When Si substituting for Ga in LaGa (C2/c) (1 in 14) is calculated with HSE06 (remark: doubtful: it includes the strain energy of another functional's geometry), the substitutional energy is -0.40 eV.

We ran r2SCAN on Fe_Ru in Ru2AlSi (P4/mmm) (1 in 16) and found that its substitutional energy is 1.23 eV.